DFT results

Calculations on P4/mmm FeNi(101) on Fm-3m Cu(111) with r2SCAN+rVV10 yield a work of separation of 4.17 J/m², a shortest distance across of 2.51 Å and a contact potential of -0.0534 eV. With r2SCAN+rVV10, we obtain for the Na (110) [Im-3m]/LaH2 (111) [Fm-3m] interface a work of separation of 0.622 J/m², a shortest distance across of 2.41 Å and a contact potential of 0.385 eV. Calculations on P42/mnm ZnF2(101) on R-3m RbErS2(10-14), fit 2 with r2SCAN+rVV10 yield a work of separation of 0.796 J/m², a shortest distance across of 2.17 Å and an interface dipole of 1.06 eV. Calculations on the Ti3SiC2 (0001) [P63/mmc]/AlAs (111)A [F-43m] interface with r2SCAN+rVV10 (remark: this method failed a lab check: work of separation) yield a work of separation of 3.00 J/m². Calculations on Cmce BaB2Se6(001) on I-42d CuInS2(110) with r2SCAN+rVV10 yield a work of separation of 0.315 J/m², a shortest distance across of 2.86 Å and an interface dipole of -0.591 eV. Calculations on the ZnSb (001) [Pbca]/SnSb2Te4 (0001) [R-3m] interface with r2SCAN+rVV10 yield a work of separation of 0.228 J/m², a shortest distance across of 2.82 Å and an interface dipole of 0.218 eV. Calculations on the Cu (110) [Fm-3m]/LuN (100) [Fm-3m] interface, lattice match 2 with r2SCAN+rVV10 (remark: this method failed a lab check: work of separation) yield a work of separation of 1.73 J/m². Calculations on the Hf5Te4 (110) [I4/m]/CaGa4O7 (110) [C2/c] interface with r2SCAN+rVV10 (remark: this method failed a lab check: work of separation) yield a work of separation of 1.63 J/m². With r2SCAN+rVV10, we obtain for Fm-3m Au(110) on Pnma YCuS2(101), fit 4 (remark: this method failed a lab check: work of separation) a work of separation of 1.15 J/m². Calculations on Fm-3m TiN(100) on R-3m RbTmO2(0001) with r2SCAN+rVV10 (remark: this method failed a lab check: work of separation) yield a work of separation of 0.255 J/m². With r2SCAN+rVV10, we obtain for P-4m2 AlGaAs2(001) [zincblende (100)] on F-43m ZnS(110) a work of separation of 0.518 J/m², a shortest distance across of 2.27 Å and an interface dipole of -0.429 eV. Calculations on the KTbS2 (10-14) [R-3m]/SrTiO3 (110) [Pm-3m] interface with r2SCAN+rVV10 yield a work of separation of 0.765 J/m², a shortest distance across of 2.26 Å and an interface dipole of -0.0502 eV. Calculations on the V (100) [Im-3m]/Ni3S2 (10-11) [R32] interface with r2SCAN+rVV10 yield a work of separation of 3.91 J/m², a shortest distance across of 2.23 Å and a contact potential of -0.879 eV. With r2SCAN+rVV10, we obtain for the Ni2Si (100) [Pnma]/SrSiO3 (100) [C2/c] interface, lattice match 2 (remark: this method failed a lab check: work of separation) a work of separation of 1.08 J/m². With r2SCAN+rVV10, we obtain for P63/mmc LiNbO2(0001) on Pnma Ca2Si(001), fit 2 a work of separation of 0.901 J/m², a shortest distance across of 2.37 Å and an interface dipole of -2.05 eV. With r2SCAN+rVV10, we obtain for the MgTe (10-10) [P63mc]/Cu2ZnSiS4 (010) [Pmn21] interface a work of separation of 0.337 J/m², a shortest distance across of 2.64 Å and an interface dipole of 0.581 eV.